Computed values

* rhombohedral PtFe₈Nb₃ [R3m]: r²SCAN density 9.55 g/cm^3, decomposition energy (negative if stable) 51 meV/atom, cohesive energy E_c 5.29 eV per atom, DOS(E_F) 0.93 per eV per atom
* BaMn2O3 [Immm], (011) surface: r²SCAN surface energy per unit area 0.80 J/m2
* tetragonal ZnRu₂U [P4/mmm]: r²SCAN B_0 205 GPa
* orthorhombic B₄PF₉ [Pnma]: r2SCAN+rVV10 energy of the self-trapped hole level above the valence band maximum 2.33 eV, self-trapped hole (STH) binding energy 0.99 eV